DFT results

When a dangling bond on a Si atom bonded to three O atoms, near the interface of nitrided SiO₂ on Si₀.₇₅Ge₀.₂₅(110) strained to Si (6.1 Å into the amorphous SiO2 from interface 1, total charge 0, reaction: Si• + H2O → Si-OH + H) is calculated with LC-ωPBE (remark: one path at one site in one model; the bonds that change differ from those named; only one step of a longer route, starting from an intermediate; not checked against measurements), the energy of the transition state with respect to the neutral dangling bond plus free H₂O is 0.61 eV.

We ran rev-vdW-DF2 on the band of the N-C stretch of CH3 bonded to N (mixed with the N-C stretch of CH2 bonded to C and N; rock of CH3 bonded to N; the higher in wavenumber of 2 such; one mode per cell) at the reacting site after the step Hf(NEtMe)4 → Hf(NEtMe)3* + NEtMe* on bare Si(100), with buckled dimers (p(2×2)) (1.2 nm² cell) (remark: the product may have lower forms) and found that its mean internuclear distance r of the bonds taking part in the stretch is 1.450 Å.

We ran optB86b-vdW on r2SCAN geometries on interstitial Sn in TiTaN2 (I41/amd) (an ordered alloy) (remark: not checked against measurements; it pushes an atom of N off its site) and found that its dissolution energy of Sn, referenced to bulk Sn is 12.94 eV.

When Na in an interstitial position (Naᵢ) in Al₂SbAs (P4̄m2) (an ordered alloy) is calculated with DD-RSH-CAM, the nearest-neighbor Na-Al distance (charge state +1) is 2.77 Å.

When Ni (Fm3̄m) (in shear on (110) along [001], other stresses relaxed) is calculated with RPBE (remark: past the first instability in PBEsol), the shear component of the Cauchy stress at an imposed shear strain of 35% is 22.1 GPa.

When loss of one H atom from adsorbed CH₂CCH₂ to the surface, forming CH₂CCH* and H*, on Al-terminated NiAl(100) is calculated with harmonic transition-state theory on optB88-vdW//rev-vdW-DF2 (remark: the same calculation in rev-vdW-DF2 missed its lab check on barriers), the 200 °C forward rate constant, log10(k/s⁻¹) is 3.8, the 300 °C forward rate constant, log10(k/s⁻¹) is 5.4, the 400 °C forward rate constant, log10(k/s⁻¹) is 6.5, the log10 of the reverse rate coefficient in s⁻¹ per surface site at 300 °C, for unit coverages of the reacting species is 2.3 and the log10 of the reactive sticking coefficient at 300 °C is 0.0.

We ran HSE06 ΔSCF on r2SCAN geometries on an O atom (neighbours Ga at 1.85 Å (which has 4 O), Zn at 1.93 Å (4 O), Zn at 1.96 Å (4 O); 3.1 Å from the defect) at an O vacancy (charge 0; the missing O was bonded to 4 Zn; nearest metals Zn at 1.6 Å, Zn at 1.7 Å, Zn at 1.9 Å, Zn at 2.4 Å and Zn at 3.1 Å) in amorphous gallium-zinc oxide (1:5 Ga:Zn) (remark: not checked against measurements; a learned potential made the glass) and found that its ΔBE(O 1s) relative to the O mean in the defect-free film is -0.16 eV.

When an In atom (neighbours O at 2.16, 2.18, 2.22, 2.24 and 2.37 Å; H at 1.77 Å; nearest metal Ga at 2.89 Å; 1.77 Å from the defect) at interstitial H (charge -1; as H on metal; nearest metals In at 1.8 Å, In at 2.7 Å, Zn at 2.8 Å, Zn at 2.9 Å and Zn at 3.5 Å) in amorphous In-Ga-Zn oxide (In:Ga:Zn = 2:1:1) is calculated with LAK ΔSCF on r2SCAN geometries (remark: not checked against measurements; a learned potential made the glass; usually not the lowest form at this charge; without the cell's charged background, about 0.2 eV higher per unit of positive charge), the ΔBE(In 3d) relative to the In mean in the defect-free film is -0.10 eV.